DFT results

r²SCAN gives As₃C₃Ti₄V₂ (C2/c) a mean Bader charge (Ti) of 1.59 e, a mean Bader charge (V) of 1.36 e, a mean Bader charge (C) of -1.92 e and a mean Bader charge (As) of -1.11 e. r²SCAN predicts that Mg₂Pd₂Pt₃ intermetallic (C2/m) has a bulk modulus of 164 GPa. r2SCAN+rVV10 predicts that Ag₃GeTe₆Y₂ (C2/m) has a mean Bader charge (Ag) of 0.24 e, a mean Bader charge (Y) of 1.83 e, a mean Bader charge (Ge) of 0.48 e and a mean Bader charge (Te) of -0.81 e. r²SCAN gives Na3Tl(PO4)2 (C2/m) a distance to the next valence band of 0.19 eV.